Task: estimate the HSE06 hybrid DFT result for near-interface V_Si in a SiO2/Si0.5Ge0.5(001) stack (Si0.5Ge0.5 strained to Si) (7.9 Å from interface 1 on the Si0.5Ge0.5 side, at a site with 2 Ge and 2 Si nearest neighbours) (remark: one site in one model; this method missed its lab check).
Answer: vertical level above valence band of Si0.5Ge0.5 (charge 0 to -1) 0.41 eV, relaxation energy after the vertical transition (charge 0 to -1) 0.16 eV, vertical level above valence band of Si0.5Ge0.5 (charge -1 to 0) 0.09 eV, relaxation energy after the vertical transition (charge -1 to 0) 0.16 eV and mass-weighted displacement ΔQ between the charge states (0/-1) 2.6 amu^½ Å

Q: What does HSE06 hybrid DFT give for an interstitial H atom close to the interface of HfO2/SiO2 with Si0.5Ge0.5(001) pseudomorphically strained to Si (0.6 Å into the amorphous SiO2 from interface 1, the upper (001) face of Si0.5Ge0.5 against SiO2, bonded to 1 Ge + 1 Si at charge +1, bonded to 1 Si at charge -1) (remark: one site in one model; its rebonding leaves an atom further out short of a bond; its depth differs with its charge; this method missed its lab check; includes rebonding)?
A: The vertical level above valence band of Si0.5Ge0.5 (charge +1 to 0) is 0.82 eV, the relaxation energy after the vertical transition (charge +1 to 0) is 0.55 eV and the mass-weighted displacement ΔQ between the charge states (+1/0) is 10.9 amu^½ Å.